Computed values

Crystal & Space group & System & Theory & Remark & Result \\
\hline
Si(100)-(2×1), with one H on each dimer atom & - & etch step (*Si)2(*SiH)Si• + SF6(g) → (*Si)2(*SiH)SiF + SF5(g) (the dangling bond taking F from SF6), 1.18 nm² cell & HSE06-D3(BJ)//r2SCAN+rVV10 & its k-points omit Γ, so the gap may be too wide & calculated HOMO–LUMO gap of the thin slab before the step, including surface states 1.47 eV; highest occupied level of the slab relative to the vacuum level before reaction -5.29 eV; lowest unoccupied level of the slab relative to the vacuum level before reaction -3.82 eV; calculated electronic band gap of the thin slab in the transition structure, with surface states included 1.08 eV; calculated gap between the highest occupied and lowest unoccupied levels of the thin slab, surface states included, after the step and loss of any gaseous product 2.09 eV; vacuum-referenced energy of the slab's highest occupied state after reaction and desorption of any volatile product -5.70 eV \\
bare Cu(111) surface & - & band of the Mo-C stretch of C bonded to Mo and O (one mode per cell) at the reacting site after the step Mo(CO)6 → Mo(CO)5* + CO*, 0.9 nm² cell & GGA-PBEsol & such values missed their lab check in r2SCAN+rVV10; the product may have lower forms & vibrational frequency in the harmonic approximation 409 cm⁻¹ \\
reaction Ru(EtCp)2* + O* → Ru(cyclo[C(CHCH3)CHCHCHCH])(EtCp)* + OH* on Ru(10-11) & - & - & harmonic transition-state theory on rev-vdW-DF2 & this method missed its lab check on barriers; an adsorbate's ring lies on the surface, and has nearly left its metal; a lower path, on which other bonds change too, may exist; the barrier may be too low, as DFT didn't follow the whole path & log10 of the backward rate constant in site⁻¹ s⁻¹ at 300 °C and unit coverages -20.1 \\
bare β-Si₃N₄ (0001) surface & - & surface Si atom (bonded to 3 N, and to Cl of the adsorbate; 0.3 Å below the adsorbate-free surface's top heavy atom) beside the adsorbed product of the step SiCl3* → SiCl2* + Cl* (earlier: Si2Cl6 dissociates at its bond to SiCl3; SiCl3 = trichlorosilyl), coverage 0.67 per nm² & r2SCAN on r2SCAN+rVV10 geometries & the surface is metastable, as it has a lower form; the product may have lower forms & Bader effective charge of silicon in the ground state 2.98 e; Si Bader charge (core-hole state, incl. hole charge) 2.76 e \\
amorphous InGaZnO_x (In/Ga/Zn molar ratio 3/2/1) & - & Ga atom (bonded to 4 O; 3.35 Å from the defect) at an O vacancy (charge 0; the missing O was bonded to 2 In and 1 Ga; nearest metals In at 1.7 Å, In at 1.9 Å, Ga at 2.6 Å, Ga at 3.1 Å and Ga at 3.4 Å) & r2SCAN meta-GGA & not checked against measurements; a learned potential made the glass; with the core hole its sign may differ & Ga 1s binding energy shift in the initial-state approximation, relative to the Ga mean in the pristine film -0.12 eV; initial-state Ga 1s core-level binding energy shift relative to the same atom in the defect-free structure -0.03 eV \\
Ag & Fm-3m & in tension along [111], other stresses relaxed & r2SCAN meta-GGA & - & volume strain εV in tension at ε = 1% 0.4 %; volume strain εV in tension at ε = 2.5% 1.0 %; volume strain εV in tension at ε = 5% 2.4 %; volume strain εV in tension at ε = 7.5% 3.8 % \\
reaction of Al(CH₃O)Cl₂ with CH₃OH to form Al(CH₃O)₂Cl and HCl in the gas phase & - & - & collision-limit rate theory on ωB97M-V//ωB97X-D3(BJ) & this method missed its lab check on rates; no saddle was found, and the real rate may be far lower; the pair may be trapped as a complex & upper bound on log₁₀(k∞/k_coll) at 100 °C -4.0; upper bound on log₁₀(k∞/k_coll) at 200 °C -3.5; upper bound on log₁₀(k∞/k_coll) at 300 °C -3.1; upper bound on log₁₀(k∞/k_coll) at 400 °C -2.9 \\
monoclinic HfO₂ & - & Hf-site Zr adjacent to Hf-site Ta, charge -1, spin 1, about C1 symmetry, nucleus: O with 1 Zr at 2.15 Å, 2 Hf at 2.15 to 2.23 Å and 1 Ta at 2.20 Å, 2.2 Å from the atom with the most spin & r2SCAN on HSE06 geometries & in a test radical the isotropic part was over 25% off the all-electron value & ¹⁷O isotropic hyperfine coupling constant -1.76 MHz; ¹⁷O dipolar hyperfine coupling T (A∥ = a_iso + 2T) -2.24 MHz \\
3C-SiC & F-43m & Au on Si's site, 3C polytype, charge 0, spin 3/2, about Td symmetry, nucleus: Si with 4 C at 1.89 Å, 5.34 Å from the atom with the most spin, mean of 12 alike & r2SCAN on HSE06 geometries & the isotropic part lacks core polarization & ²⁹Si isotropic hyperfine coupling constant 0.48 MHz; ²⁹Si anisotropic HFCC A_aniso (A∥ = A_iso + 2A_aniso) -0.04 MHz \\
GaSb & F-43m & interstitial H at the core of the 90° Shockley partial dislocation with Ga core atoms, Burgers vector 1/6⟨112⟩, line along ⟨110⟩, glide plane (111), core structure: glide set, with the double-period reconstruction, one defect per 17.3 Å of line & r2SCAN meta-GGA & not checked against measurements & charge transition level ε(+1/-1) in the bulk, relative to the VBM 0.31 eV \\
a bilayer of SnSSe (S-Sn-Se from the bottom) on SnS2 in AbC BaC stacking & - & sites lettered from the bottom, anions in capitals, strained to a common lattice & HSE06 on r2SCAN+rVV10 geometries & not checked against measurements & calculated band gap Eg 1.62 eV \\
C_Si near the SiO₂/4H-SiC heterointerface, model 3 with both polar faces & - & 0.8 Å into the 4H-SiC from interface 1, the Si face, (0001), of 4H-SiC against SiO2, at a site bonded to 3 C + 1 O & HSE06 hybrid DFT & one site in one model; this method missed its lab check & C-13 Fermi-contact coupling constant of the atom with the highest spin density, charge state -1 121.1 MHz \\
a-InGaZnO₄ & - & In atom (bonded to 5 O; to 6 O without the defect; 3.03 Å from the defect) at an O vacancy with one H 3.5 Å away (charge -1; as H on metal; the missing O was bonded to 3 In and 1 Zn; the metals nearest to the vacant site are Zn at 1.5 Å, Zn at 1.7 Å, Zn at 1.8 Å, Zn at 2.4 Å and Zn at 3.2 Å) & r2SCAN meta-GGA & not checked against measurements; a learned potential made the glass; metals trap two of the electrons, and in HSE06 such forms are almost never as stable as charge +1; includes a lasting rearrangement of the glass; without the cell's charged background, about 0.2 eV higher per unit of positive charge; with the core hole its sign may differ & In 1s binding energy shift in the initial-state approximation, relative to the In mean in the pristine film -0.03 eV; initial-state In 1s core-level binding energy shift relative to the same atom in the defect-free structure 0.06 eV \\
pristine W(110) & - & C atom (bonded to H and 2 C, and to 2 W of the surface) of intact adsorbed Mo(C6H6)2, coverage 0.88 per nm² & r2SCAN ΔSCF on r2SCAN+rVV10 geometries & its lab check passed, but had no case like this; partly dissociated, with a bond stretched by over 18% & binding energy of the C 1s photoemission line (zero at the Fermi level, calibrated using one measured line) 284.44 eV \\
amorphous SiO2 with 4.1 OH per nm² & - & band of the Si-O stretch of OH bonded to Si (mixed with the motion of the slab's own bonds; one mode per cell) at the reacting site after the step O-H* + O-SiCl3* → (O)2SiCl2* + HCl (earlier: SiCl4 binds at O-H and loses Cl as HCl), 1.5 nm² cell & GGA-PBEsol & not checked against measurements; one small patch, and a learned potential made the glass; the product may have lower forms & surface-normal component of the infrared intensity per cell 19 km/mol \\
monoclinic ZrO₂ & P2₁/c & Zr-site Ti adjacent to Zr-site Si, charge +1, spin 1/2, about C1 symmetry, nucleus: Zr with 7 O at 2.04 to 2.27 Å, 2.24 Å from the atom with the most spin & HSE06 hybrid DFT & a lower, rearranged state exists; the isotropic part is numerically unsure by about 3 MHz; the isotropic part lacks core polarization & ⁹¹Zr isotropic hyperfine coupling constant 6.11 MHz \\
amorphous LaAlO3 & - & reaction La-O + HBr → La-Br + H-O of one molecule with one La-O bond, at one 2.79 Å bond picked for a low transition state, with the attacked La bonded to 6 O, and the leaving O to 4 La at angles of 87°, 127° and 130° to the bond & r2SCAN+rVV10 & this method missed its lab check on reaction energies; a learned potential made the glass; other bonds change too; the search is unsure in glasses with a metal; the molecule falls apart with no barrier; the attacked bond doesn't fully break & G(products) − G(reactants) at 25 °C with each gas at 1 bar -0.42 eV; G(products) − G(reactants) at 400 °C with each gas at 1 bar 0.18 eV; G(products) − G(reactants) at 900 °C with each gas at 1 bar 0.97 eV \\
ferroelectric orthorhombic (Pca2_1) Hf₀.₅Zr₀.₅O₂ with 1.56% uncompensated oxygen vacancies (per O site) & - & (111) film at 0% biaxial strain, one quasi-random Hf16Zr16O63 cell, uniform polarization reversal with oxygen crossing the cation planes, through Pbcm & GGA-PBEsol & the same calculation in r2SCAN+rVV10 missed its lab check; real films switch at far lower fields & intrinsic coercive field from max. dE/dP along the path, forward switching 15.7 MV/cm; intrinsic coercive field from the maximum slope of the switching path, backward 16.2 MV/cm \\
the gas-phase abstraction Si(OCH3)4 + OH → Si(OCH2)(OCH3)3 + H2O & - & - & PBE0-D3(BJ)//ωB97X-D3(BJ) & - & reaction enthalpy ΔHr (298 K) -87.7 kJ mol⁻¹ \\
Ge(111) capped by a monolayer of H, one on each topmost Ge & - & etch step (*Ge)2GeI2 → the surface without it + GeI2(g) (GeI2 leaving; once the site has reacted with 1 HI), 1.25 nm² cell & rev-vdW-DF2//r2SCAN+rVV10 & r2SCAN+rVV10 missed its lab check on barriers; the saddle may be that of another motion & activation barrier 0.91 eV; overall barrier height with desorption, max(Ej − Ei) for state j after state i 1.46 eV \\
the aqueous oxidation of the Ge-Si bond of GeH3-SiH3 (a cluster model of SiGe) by H2O2 with F⁻ & - & 3 further explicit waters, etchant at 1 mol/L, its parts already together, multistep oxidation & PBE0-D3(BJ)/SMD//B3LYP-D4 & this method missed its lab check & relative free energy of the product complex (PC) at 25 °C, with the sum of the isolated reactants set to zero -379.8 kJ mol⁻¹ \\
gas-phase protolysis Rh(CH2CHCH2)3 + CH3C(O)OH → Rh(CH2CHCH2)2(CH3C(O)O) + CH3CHCH2 & - & - & ωB97M-V//ωB97X-D3(BJ) & this method missed its lab check on activation energies; part of the path wasn't followed, so the barrier may be higher & 298 K activation enthalpy for the singlet channel measured from the separated-reactant asymptote 50.9 kJ mol⁻¹ \\
bare Ir(111) surface & - & band of the Mo-Cl stretch of Cl bonded to Ir and Mo (one mode per cell) at the reacting site after the step MoO2Cl2 → MoOCl2* + O*, 1.0 nm² cell & r2SCAN+rVV10 & the product may have lower forms & d_avg of the bonds involved in the stretching mode 2.333 Å; longitudinal Cartesian force constant between the bonded atoms 9.7 eV/Å²; fraction of the band's vibrational character from the assigned motion 71 % \\
Ga vacancy near the SiO₂/GaN(1-100) interface & - & 6.2 Å into the GaN from interface 2, at a site bonded to 4 N & TASK & one site in one model; the same calculation in HSE06 missed its lab check & E(0/-1) − EV, with EV of GaN 0.92 eV; E(-1/-2) − EV, with EV of GaN 1.43 eV; E(-2/-3) − EV, with EV of GaN 1.93 eV \\